We ran DFT (r2SCAN) on Zr3TiVGe3 [P-31m] and found that its density of states within about 0.4 eV of the Fermi level is 0.537 states/eV per atom.

We ran DFT-PBEsol on intermetallic RhPt8Pd2 [C2/m, #12] and found that its density of states within about 0.4 eV of the Fermi level is 1.542 states/eV per atom.

We ran hybrid DFT (HSE06) on a substitutional Pb impurity at the In site (PbIn) in intermetallic Ca2Cu3InGa4 [P-4m2, #115] (on 1 of 4 sublattice sites) and found that its substitution energy is 0.41 eV.

We ran DFT (r2SCAN) on ScSe2 (scandium selenide) [P-1, #2] and found that its calculated band gap is 1.25 eV.

We ran vdW-DF on AuF2 (gold fluoride) [Cmce, #64] and found that its density of states within about 0.4 eV of the Fermi level is 0.502 states/eV per atom.

When a neutral Ni vacancy (14-fold site) in IrCoNi2Al4 [I4mm] (32-atom cell, from the pure elements) is calculated with DFT-PBEsol, the formation energy is 1.20 eV.

When the (110) surface of Li2UBr6 [C2/m] (11.4 Å film) is calculated with DFT-PBEsol, the largest spin moment on one atom is 1.911 μB.

When intermetallic Ru4Ir3RhCo2 [C2, #5] is calculated with PET-OMat-S (machine-learned potential), the formation energy is 0.05 eV/atom.

We ran r²SCAN+D3(BJ) on a neutral vacancy on the Pd sublattice (VPd) (site 2 of 4) in intermetallic Mg2TiPd9 [P4/mmm, #123] (relative to the pure elements, supercell of 48 atoms) and found that its formation energy is 1.59 eV.

When a (10-10) slab of FeBa3Sb2O6 [P-3m1, #164] (10.0 Å slab) is calculated with DFT (r2SCAN) (remark: not the ground state), the net magnetic moment is 0.34 μB/atom.

We ran DFT (LDA) on a (10-11) slab of intermetallic La4InGa2 [R-3m, #166] (13.4 Å slab) and found that its calculated band gap is 0.00 eV.

We ran DFT (LDA) on Pb3SnO (lead tin oxide) [Pm-3m, #221] and found that its volume is 24.6 Å³/atom.